Computed values

H + Rb system (two neutral atoms in free space), lowest electronic state found, head-on collision, by centre-of-mass energy / scalar-relativistic CCSD(T) (remark: not checked against measurements) / distance of closest approach (at 3000 eV) 0.0918 Å